{"compound": "InGaTe2", "space_group": "I222", "system": "-1.2% biaxial strain in the (001) plane", "method": "PET-MAD-S 1.6 (machine-learned potential)", "cell volume per atom [A^3/atom]": 30.5}
{"compound": "YScAlN3", "space_group": "P3m1, trigonal", "method": "DFT-LDA", "E_form [eV per atom]": -1.86}